{"compound": "Al₂InGaTe₃Se", "space_group": "Immm", "system": "(010) slab, 14.6 Å thick film", "method": "r2SCAN meta-GGA", "specific surface energy [J m⁻²]": 0.28}
{"compound": "Ta2NbC3", "space_group": "C2/m", "system": "(100) surface, 20.0 Å film", "method": "PET-OMAD-S (machine-learned potential)", "specific surface energy [J m⁻²]": 1.58}
{"compound": "trigonal magnesium bismuthide", "system": "(11-20) slab, 4.7 Å thick film", "method": "PET-OMat-S (machine-learned potential)", "specific surface energy [J m⁻²]": 0.31}
{"compound": "niobium arsenide", "space_group": "I4₁md", "system": "(110) slab, 4.9 Å thick film", "method": "DFT (PBEsol)", "specific surface energy [J m⁻²]": 1.80}
{"compound": "In₄AlAs₂Sb₃", "space_group": "Cm", "system": "(010) slab, 8.9 Å thick film", "method": "DFT (PBEsol)", "specific surface energy [J m⁻²]": 0.48}
{"compound": "rock-salt PbSe", "space_group": "Fm-3m", "system": "(001) surface, 18.6 Å film", "method": "SCAN", "remark": "doubtful: it includes the strain energy of another functional's geometry", "specific surface energy [J m⁻²]": 0.23}
{"compound": "MgO", "space_group": "Fm-3m", "system": "(110) surface, 18.0 Å film", "method": "PBEsol+D3(BJ)", "remark": "doubtful: it includes the strain energy of another functional's geometry", "specific surface energy [J m⁻²]": 2.83, "experiment": "MgO (Fm-3m): mean surface energy 1.04 J/m² (total surface energy, extrapolated to 0 K, heat of solution)"}
{"compound": "orthorhombic platinum silicide", "system": "(010) slab, 5.4 Å thick film", "method": "r2SCAN+rVV10", "remark": "doubtful: it includes the strain energy of another functional's geometry", "specific surface energy [J m⁻²]": 1.82}